{"compound": "LiCd3", "space_group": "Pm-3m", "method": "GGA-PBE", "mean atomic volume [A^3/atom]": 20.1}
{"compound": "AgAlCu2", "space_group": "P3m1", "system": "P = 5 GPa", "method": "GGA-PBEsol", "mean atomic volume [A^3/atom]": 13.1}
{"compound": "HfS4V", "space_group": "P-3m1", "system": "ε_biax = +2% in the (0001) plane, all other strains zero", "method": "GGA-PBE", "calculated E_g [eV]": 0.00}
{"compound": "Sb4ScY", "space_group": "Amm2", "system": "-3.6% (100) biaxial strain", "method": "r²SCAN+rVV10", "D(E) averaged from about 0.2 eV below to about 0.2 eV above E_F [states/eV per atom]": 0.520}